DFT results

## hafnon (HfSiO₄), Zn substitutional on Hf, total spin moment of 0 μB in the 0 charge state and 1 μB in the -1 charge state, with a metastable structure in the -1 charge state
r²SCAN results
remark: the spin is unsure; one charge is never the lowest (negative U); less sure for a partly filled level; such energies were too low in their lab check
vertical emission energy if radiative (electron capture at charge 0): 1.29 eV
vertical photoionization energy (hole release from charge 0): 4.70 eV

## the gas-phase silylation Cu(acac)2 + SiHCl3 → Cu(SiCl3)(acac) + Hacac, Hacac: acetylacetone (enol), acac: acetylacetonate
ωB97X-D3(BJ) results
reaction entropy at 298 K and 1 bar: 33.3 J/(mol K)
zero-point contribution to the reaction enthalpy: 4.7 kJ/mol

## amorphous HfO2 with 6.7 OH per nm², then modified (added HCl: 5.0 per nm²), recoil ejection of HfCl2 from the surface, single trajectory, 7.127 eV kick to the whole HfCl₂ group along the outward normal (4 Hf-O and 1 Hf-Cl surface bonds, Hf 1.85 Å below the topmost atom), 1.19 nm² cell at 0 K, fragment taken as the kicked atoms with the ligands they carried, less any lost on the way
r2SCAN molecular dynamics results
remark: may be off, as the trajectory didn't conserve energy well; a learned potential made the glass
rise of the departing fragment (at 23.8 fs): 0.53 Å
rise of the departing fragment (at 52.3 fs): 1.02 Å
rise of the departing fragment (at 94.3 fs): 1.51 Å
rise of the departing fragment (at 158.8 fs): 2.01 Å
rise of the departing fragment (at 229.3 fs): 2.51 Å
rise of the departing fragment (at 307.3 fs): 3.01 Å

## In-Ga-Zn oxide (amorphous, 1:4:1 metal atomic ratio), O atom (bonded to 1 In, 1 Ga and 2 Zn at 1.96 to 2.17 Å), no defects, quench #7
r²SCAN results
remark: such values missed their lab check; a learned potential made the glass
quadrupole coupling C_Q of ¹⁷O: 2.22 MHz
field-gradient asymmetry η: 0.85

## adsorbate-free Ru(0001) surface, ordered monolayer of the carboxylic acid C12H25NO2 (R-COOH → RCOO* + ½ H2, R = 11-aminoundecyl), 4.54 molecules/nm², 2 per cell
optB88-vdW on rev-vdW-DF2 geometries results
remark: not checked against measurements
reaction energy per molecule (from the uncoated surface and the gas, negative if favourable): -2.74 eV

## C (space group Fd3̄m, #227), substitutional Zr impurity, charge -1, spin 1/2, about D2d symmetry, nucleus: C with 4 C at 1.54 to 1.55 Å, 4.37 Å from the atom with the most spin, mean of 8 alike
r2SCAN on HSE06 geometries results
remark: in a test radical the isotropic part was over 25% off the all-electron value
isotropic ¹³C hyperfine coupling a: 7.84 MHz
axial ¹³C hyperfine coupling b (A∥ = a + 2b): 0.46 MHz

## the reaction Cu(hfac)(cod)* + O* → Cu(hfac)* + cyclo[CH(O)CH2CH2CHCHCH2CH2CH]* on Cu(111), cod: 1,5-cyclooctadiene, hfac: hexafluoroacetylacetonate
optB88-vdW//rev-vdW-DF2 results
remark: this method puts whole depositions too far uphill
reaction energy (each species adsorbed separately): 0.28 eV

## β-Si₃N₄(0001) with 6.0 × 10^14 cm⁻² NH₂ and 6.0 × 10^14 cm⁻² NH, etch step (*N)2SiF2 + HF(g) + HF(g) → (*N)SiF3 + *NH + HF(g) (HF breaking the Si-N back bond, with a second HF as the proton's relay; once the site has reacted with 1 HF; the site also has a dative bond to *NH2), 1.50 nm² slab cell
r2SCAN+rVV10 results
remark: a proton is already shared or passed in the adsorbed state
zero-point correction to the co-adsorption energy of both molecules before reaction: 0.17 eV